cesium lutetium selenide Cs₃Lu₇Se₁₂ (space group Pnnm, orthorhombic); r2SCAN+rVV10; reaction energy ΔE_rxn for decomposition releasing Se(s) 3.27 eV per Se atom; mass fraction released as Se in the first step 3.7 %
potassium copper niobium selenide KCu₂NbSe₄ (space group Ama2, orthorhombic); r2SCAN; reaction energy ΔE_rxn for decomposition releasing Se(s) 0.84 eV per Se atom; mass fraction released as Se in the first step 13.7 %
rubidium bismuth selenide RbBiSe₂ (space group R3̄m, rhombohedral); r2SCAN+rVV10; reaction energy ΔE_rxn for decomposition releasing Se(s) 1.05 eV per Se atom; mass fraction released as Se in the first step 17.5 %
potassium yttrium bismuth selenide K₂YBiSe₄ (space group P2/m, monoclinic); r2SCAN+rVV10; reaction energy ΔE_rxn for decomposition releasing Se(s) 1.08 eV per Se atom; mass fraction released as Se in the first step 11.4 %
NaLuSe2 (space group R-3m); r2SCAN; reaction energy ΔE_rxn for decomposition releasing Se(s) 3.87 eV per Se atom; mass fraction released as Se in the first step 44.4 %
chalcopyrite copper indium diselenide (space group I4̄2d, tetragonal); r2SCAN; reaction energy ΔE_rxn for decomposition releasing Se(s) 0.88 eV per Se atom; mass fraction released as Se in the first step 23.5 %
K3Sr2Y3Se8 (space group Pm); r2SCAN+rVV10 (remark: the crystal is unstable); reaction energy ΔE_rxn for decomposition releasing Se(s) 4.02 eV per Se atom
barium erbium silver selenide BaErAgSe₃ (space group Cmcm, orthorhombic); r2SCAN; reaction energy ΔE_rxn for decomposition releasing Se(s) 0.63 eV per Se atom; mass fraction released as Se in the first step 6.1 %